Compound & System & Functional & Remark & Result \\
\hline
Zn on Al's site near the interface of amorphous Al2O3 on amorphous InGa3Zn2O8 & 0.2 Å into the amorphous Al2O3 from interface 2, at a site bonded to 4 O & HSE06 & one site in one model; a metastable level; this method missed its lab check; includes rebonding & vertical level above valence band of amorphous InGa3Zn2O8 (charge 0 to -1) 3.31 eV; relaxation energy after the vertical transition (charge 0 to -1) 1.92 eV; mass-weighted displacement ΔQ between the charge states (0/-1) 4.7 amu^½ Å \\
N on O's site near the interface of amorphous HfO2 on amorphous InGa3Zn2O8 & 0.1 Å into the amorphous InGa3Zn2O8 from interface 1, at a site bonded to 2 Hf + 1 In & HSE06 & one site in one model; a metastable level; the glass itself may hold the carrier; includes a wider rearrangement of the stack; not converged with the cell's size; this method missed its lab check; includes rebonding & vertical level above valence band of amorphous InGa3Zn2O8 (charge 0 to -1) 3.57 eV; relaxation energy after the vertical transition (charge 0 to -1) 1.41 eV; vertical level above valence band of amorphous InGa3Zn2O8 (charge -1 to 0) 0.90 eV; relaxation energy after the vertical transition (charge -1 to 0) 1.26 eV; mass-weighted displacement ΔQ between the charge states (0/-1) 21.2 amu^½ Å \\